[rev-vdW-DF2] hexagonal gallium bismuth bromide (Ga₂BiBr) in No. 187: calculated density = 5.696 g/cc, average nearest-neighbor distance = 2.716 Å, cell length a = 3.786 Å, unit-cell edge length c = 20.11 Å, mean Br-site bond distance (CN = 3) = 2.785 Å